r²SCAN+rVV10 predicts that 2L α-In2Se3 (AcBbA/BcCaB, tetrahedral sides inward) (under a normal load of 2 GPa, stacking sequence read from the bottom, uppercase = anion) (remark: not checked against measurements; a layer's own planes slip at some shifts, so it may keep its form only by symmetry) has an interlayer spacing d (between the facing atomic planes) of 2.832 angstrom, an electrostatic potential difference (vacuum above minus vacuum below) of -4.2 mV, an interlayer shear mode frequency in the rigid-layer approximation of 17.3 1/cm, a rigid-layer LBM frequency of 30.9 1/cm, a V_top − V_bottom (mean electrostatic potential at each layer's atoms) of -4.6 mV and an electron transfer between the layers (positive when the upper layer gains electrons) of 0.68 ×10¹² cm⁻².